MgVPBr [Pmm2] was studied in WC (remark: doubtful: it includes the strain energy of another functional's geometry), where its E_form equals -0.33 eV/atom.